At the LDA level, a neutral N vacancy (site 1 of 2) in CsKNiC4N4 (C2/c) (44-atom cell, from the pure elements) (remark: doubtful: it includes the strain energy of another functional's geometry) shows a defect formation enthalpy ΔH_f of 3.8 eV.